First-principles data

* tetragonal Zr4IrGa (P4/mcc): r2SCAN (remark: the crystal is unstable) energy given off on taking up H2 2.32 eV per molecule
* tetragonal Zr8Ru3Zn (P4/mmm): r2SCAN (remark: the crystal is unstable) energy given off on taking up H2 2.12 eV per molecule
* cubic Y4Si3 (I-43d): r2SCAN (remark: the crystal is unstable) energy given off on taking up H2 2.01 eV per molecule
* Cu3Au-type ZrIr3: r2SCAN energy given off on taking up H2 0.00 eV per molecule, mass that the first step takes up as H2 0.00 %
* tetragonal Ti2MoTl (P4/mmm): r2SCAN energy given off on taking up H2 1.41 eV per molecule, mass that the first step takes up as H2 0.89 %
* Zr8Bi (Cmcm): r2SCAN (remark: the crystal is unstable) energy given off on taking up H2 2.27 eV per molecule
* Zr3Ir (I-42m): r2SCAN energy given off on taking up H2 1.95 eV per molecule, mass that the first step takes up as H2 0.22 %